DFT results

Task: estimate the r²SCAN+rVV10 result for BaYAgTeSe2 (space group #63) (remark: has imaginary modes; without LO-TO splitting).
Answer: top zone-centre optical mode 187 1/cm

Task: estimate the r²SCAN+U result for CoSnO3 (space group #161).
Answer: magnetization M 0.00 Bohr magnetons per atom